First-principles data

DFT-PBE predicts that orthorhombic TiTa$_3$C$_4$ in Pmmm has a density of states within about 0.4 eV of the Fermi energy of 0.309 states/eV per atom.

DFT-PBEsol predicts that a neutral Th antisite on the Pt site (4-fold site) in tetragonal ThPt$_2$Si$_2$ in P4/nmm (supercell of 30 atoms) has a density of states within about 0.4 eV of the Fermi energy of 0.391 states/eV per atom.

DFT-PBE predicts that rhombohedral Ti$_2$MnB$_6$ in R-3m has a density of states within about 0.4 eV of the Fermi energy of 0.396 states/eV per atom, a DOS spin polarization near E$_F$ of 34.89 %, a largest single-site spin moment (m$_{max}$) of 2.251 Bohr magnetons, a ΔH$_{mix}$ relative to MnB$_2$ (P6/mmm) and TiB$_2$ (P6/mmm) of 71.01 meV per atom, a G$_{Hill}$ of 204.7 GPa and an isotropic Young's modulus in the Voigt–Reuss–Hill (VRH) scheme of 473.6 GPa.

PBE+rVV10L gives Sb replacing Mo in hexagonal TaWMo$_2$Se$_8$ in P-6m2 (Sb doping level: 25%) a density of states within about 0.4 eV of the Fermi energy of 0.264 states/eV per atom.

DFT-PBEsol gives In replacing Sn (site 1 of 2) in monoclinic Ag$_5$HgSn$_2$ in Pm (1 out of 8) a density of states within about 0.4 eV of the Fermi energy of 0.254 states/eV per atom.

rev-vdW-DF2 predicts that a Ta-on-W substitution (TaW) (site 2 of 2) in NbW2ReS8 in Pmm2 (substituted fraction x = 1/4) has a density of states within about 0.4 eV of the Fermi energy of 0.420 states/eV per atom.

LAK gives trigonal Zr$_4$Al$_2$CN in P-3m1 a density of states within about 0.4 eV of the Fermi energy of 0.343 states/eV per atom.

optB88-vdW gives Pd substituting for Pt (site 1 of 2) in Pt2Ni2GeSi3 in Pm (12.5% Pd) a density of states within about 0.4 eV of the Fermi energy of 0.262 states/eV per atom.

DFT (LDA) gives Cd replacing Cu in trigonal NiCuAl in P3m1 (Cd doping level: 11.1%) a density of states within about 0.4 eV of the Fermi energy of 0.548 states/eV per atom.

DFT-PBEsol predicts that Se substituting for P (site 5 of 5) in TaWMo3P5 in P3m1 (6.67% Se) has a density of states within about 0.4 eV of the Fermi energy of 0.412 states/eV per atom.

r2SCAN+rVV10 predicts that tetragonal HfCoNiSi$_2$ in I-4m2 has a density of states within about 0.4 eV of the Fermi energy of 0.409 states/eV per atom, a DOS spin polarization near E$_F$ of 4.35 % and a largest single-site spin moment (m$_{max}$) of 0.845 Bohr magnetons.

DFT-PBEsol gives Se replacing C (site 1 of 3) in trigonal ZrTa$_5$C$_6$ in P-3m1 (1 out of 24) a density of states within about 0.4 eV of the Fermi energy of 0.276 states/eV per atom.

r2SCAN+rVV10 gives trigonal ordered Zr$_{0.5}$Ti$_{0.5}$SeS in P3m1 a density of states within about 0.4 eV of the Fermi energy of 0.175 states/eV per atom.

DFT-PBEsol gives Al replacing Sn (site 1 of 9) in rhombohedral ordered Sn$_{0.9}$Si$_{0.1}$ in R3m (Al doping level: 3.7%) (remark: doubtful) a density of states within about 0.4 eV of the Fermi energy of 0.136 states/eV per atom.

optB88-vdW gives W replacing Nb in hexagonal ordered Ta$_{0.5}$Nb$_{0.5}$C in P-6m2 (1 out of 8) a density of states within about 0.4 eV of the Fermi energy of 0.404 states/eV per atom.

DFT-PBEsol predicts that a neutral missing N atom in δ′-dititanium nitride (supercell of 30 atoms) has a density of states within about 0.4 eV of the Fermi energy of 0.613 states/eV per atom.

RPBE predicts that a substitutional Pd atom in Ir (iridium) (1 out of 27) has a density of states within about 0.4 eV of the Fermi energy of 0.988 states/eV per atom.

DFT-PBE gives a neutral C antisite on the Si site (next to 4 Ge) in trigonal Si$_2$Ge$_5$C in P3m1 (supercell of 32 atoms) a density of states within about 0.4 eV of the Fermi energy of 0.121 states/eV per atom.

DFT-r2SCAN gives trigonal TaWS$_2$Se$_2$ in P3m1 a density of states within about 0.4 eV of the Fermi energy of 0.335 states/eV per atom.

DFT (LDA) predicts that Cu replacing Ni in tetragonal Ni$_2$B (dinickel boride) in I4/mcm (1 out of 16) has a density of states within about 0.4 eV of the Fermi energy of 0.574 states/eV per atom.

DFT-PBE gives a neutral As interstitial in rhombohedral In$_2$NAs in R3m (supercell of 28 atoms) a density of states within about 0.4 eV of the Fermi energy of 0.233 states/eV per atom.

BLYP predicts that IrCo2NiSi4 in Pm has a density of states within about 0.4 eV of the Fermi energy of 0.378 states/eV per atom.

DFT-r2SCAN predicts that N substituting for C (site 5 of 5) in MoSi4C5 in P3m1 (20% N) has a density of states within about 0.4 eV of the Fermi energy of 0.301 states/eV per atom.

DFT-r2SCAN gives Zr substituting for Th in ThAu in Cmcm (1 in 12) a density of states within about 0.4 eV of the Fermi energy of 0.940 states/eV per atom.